DFT results

## amorphous InGaZnO4 with a low mass density of 5.24 g cm⁻³, O atom (bonded to 2 In and 2 Ga; to 2 In and 1 Ga without the defect; 2.82 Å from the defect) at an O vacancy holding two H (charge +2; as one H on metal and a hydroxyl; the missing O was bonded to 1 In, 1 Ga and 1 Zn; nearest metals Ga at 1.6 Å, Zn at 2.0 Å, Zn at 3.0 Å, In at 3.0 Å and In at 3.6 Å)
HSE06 on r²SCAN geometries results
remark: such values missed their lab check; a learned potential made the glass
¹⁷O QCC (C_Q): 2.95 MHz